Simulation summary

At the r²SCAN level, triclinic Rb5AuSn4 (P-1) shows a magnetic moment of 0.00 μB per atom.
At the r²SCAN level, Y5Rh9Al2B2 (R-3m) shows a magnetic moment of 0.00 μB per atom.
According to r²SCAN, tetragonal Ba3In2O5F2 (I4/mmm) has a magnetic moment of 0.00 μB per atom.
At the r²SCAN+U level, orthorhombic LiZnNiF6 (Cmmm) shows a magnetic moment of 0.00 μB per atom.
According to r²SCAN, Ag2Cd(CN)4 (C2/m) has a magnetic moment of 0.00 μB per atom.
At the r²SCAN level, CsCuCdS2 (I-4m2) shows a magnetic moment of 0.00 μB per atom.
At the r²SCAN+U level, CoMnPdF6 (P312) shows a magnetic moment of 0.67 μB per atom.
According to r²SCAN, tetragonal Ba2CuO2F2 (I4/mmm) has a magnetic moment of 0.00 μB per atom.